Computed values

r²SCAN run on Ag5AuZn6 (Immm, orthorhombic) finished: elastic constant (C44) = 64.4 GPa, elastic constant (C55) = 12.1 GPa, elastic constant (C66) = 63.6 GPa
r2SCAN+U+rVV10 run on TlMgFeCl5 (C2/c, monoclinic) finished: mean spins with what they induce (Fe) = 4 μB
HSE run on Sr4PtI4 (C2/m) finished: computed band gap = 0.00 eV
r2SCAN shifted to the HSE06 gap run on LiCa2IO6 (R-3) finished: refractive index at long wavelengths = 1.83, electronic permittivity = 3.35, refractive index at 589 nm = 1.86, birefringence at long wavelengths = 0.011, birefringence at 589 nm = 0.011, Abbe number = 49
r²SCAN run on KLiCuF6 (C2/m, monoclinic) finished: mean Bader charge (K) = 0.92 e, mean Bader charge (Li) = 0.92 e, mean Bader charge (Cu) = 1.80 e, mean Bader charge (F) = -0.61 e
r²SCAN run on Nb5ZnSn3 (P6_3/mcm, hexagonal) finished: volume = 18.5 Å³ per atom
r²SCAN run on Y2Cu2P3 (C2/m, monoclinic) finished: elastic constant (C11) = 204 GPa, elastic constant (C12) = 42.7 GPa, elastic constant (C13) = 64.8 GPa, elastic constant (C22) = 198 GPa, elastic constant (C23) = 68.2 GPa, elastic constant (C33) = 181 GPa
r²SCAN run on SrCa2TeO6 (R-3, rhombohedral) finished: quadrupole coupling size (O) = 6.36 MHz, highest NQR line (O) = 1.90 MHz